Computed values

- monoclinic MgSiO3 [C2/m], +1.6% biaxial strain in the (001) plane: rigid-ion Morse (force field) energy difference ΔE with respect to the unstrained lattice 4.748 meV atom⁻¹, mean in-plane normal stress in the tension-positive convention 4.527 GPa
- trigonal CsRb2At3 [P-3m1], +1% biaxial strain in the (0001) plane: r2SCAN energy difference ΔE with respect to the unstrained lattice 0.360 meV atom⁻¹, mean in-plane normal stress in the tension-positive convention 0.101 GPa